MACE-MPA-0 (machine-learned potential) gives ordered Sn0.5625Si0.4375 (P3m1) (at a pressure of 6 GPa) a V/N of 26.1 Å³ per atom.

PET-OMat-S (machine-learned potential) predicts that Fe7 Si1 (I4/mmm) (remark: without LO-TO splitting) has a highest phonon wavenumber at q = 0 (without LO–TO splitting) of 338 1/cm.

r2SCAN predicts that C7H10O5 (P1) (remark: doubtful) has a directionally averaged hole effective mass (harmonic mean) of 6.998 m₀.

PBEsol predicts that Au4Ge (P4/nbm) has an electronic density of states near the Fermi level (within about 0.2 eV) of 0.233 states/eV per atom.

HSE06 gives C3 Hf2 O1 Sn2 (R-3m) (at a pressure of 15 GPa) an incompressibility of 252 GPa.

DD-r²SCANH predicts that MgPbZn4Te6 (P3m1) (on the lattice of MgHgZn4Te6) has a calculated lowest direct band-gap energy E_dir of 1.776 eV.

PBEsol gives LaNiAl (P-6m2) a V/N of 21.2 Å³ per atom.

LAK gives Br6 Ga1 Y1 (Fm-3m) a CBM effective mass of 0.30 m₀.

PBEsol gives Cd1 Sn1 Te2 (P4/mmm) (in the PbSnTe2 lattice) a Debye temperature ΘD from the average sound velocity of 177.0 K.

PBEsol gives Ba1 Pt2 Si1 (P63/mmc) an E_form of -0.79 eV per atom.

HSE06 gives Cd3 Se1 Te3 Zn1 (P3m1) an E_form of -0.62 eV per atom.

rev-vdW-DF2 gives HfZr2S3Se3 (R3) a median photon energy of the optical transitions of 2.564 eV.

HSE06 gives O3 Pb1 Zr1 (R-3c) ([1-100], [0001] shear strain component = +1.5%) a threshold energy for strong absorption (10 per micrometer) of 4.485 eV, a reflectance at 589 nm of 16.12 %, a 589 nm refractive index of 2.342, an Im(ñ) at 589 nm of 0.000, a 193 nm refractive index of 2.921 and an Im(ñ) at 193 nm of 1.518. In the lab, unstrained O3 Pb1 Zr1 (Pbam) shows a refractive index of 2.18 (at 589 nm, middle principal value).

PBEsol gives Cd1 Se3 Te2 Zn4 (Cm) a calculated lowest direct band-gap energy E_dir of 0.703 eV.

r2SCAN gives Al1 Ga2 N2 P1 (Imm2) a CBM effective mass of 0.18 m₀.

HSE12s predicts that A15 Mo3Pt (Pm-3n) (remark: doubtful: the cells may be in different spin or electronic states, so their differences needn't come from the stated change) has an electronic density of states near the Fermi level (within about 0.2 eV) of 0.624 states/eV per atom.